Calculated properties

## Pd4Zn3Al (P4/mmm)
r²SCAN results
net spin moment: 0.00 Bohr magnetons per atom

## CSbSc3 (Pm-3m)
r²SCAN results
net spin moment: 0.00 Bohr magnetons per atom

## CdH2IN (Pmm2)
r²SCAN+rVV10 results
net spin moment: 0.00 Bohr magnetons per atom

## Fe2GeO5 (C2/c)
r²SCAN+U results
net spin moment: 0.00 Bohr magnetons per atom

## CaH2Pd (Cmcm)
r²SCAN results
net spin moment: 0.00 Bohr magnetons per atom

## Li2Se3Ti (C2/m)
r²SCAN results
net spin moment: 0.00 Bohr magnetons per atom

## Na2LiVO4 (Pc)
GGA-PBE results
net spin moment: 0.00 Bohr magnetons per atom

## AlNV3 (Pm-3m)
r²SCAN results
net spin moment: 0.00 Bohr magnetons per atom

## Sr2CoScAsO3 (P4/nmm)
r²SCAN results
remark: the magnetic order is undecided
net spin moment: 0.07 Bohr magnetons per atom

## CuGeO5Si (Imm2)
r²SCAN results
net spin moment: 0.00 Bohr magnetons per atom

## K2P2Ti (Ibam)
HSEsol results
net spin moment: 0.00 Bohr magnetons per atom

## Au2P5 (C2/m)
r²SCAN results
net spin moment: 0.00 Bohr magnetons per atom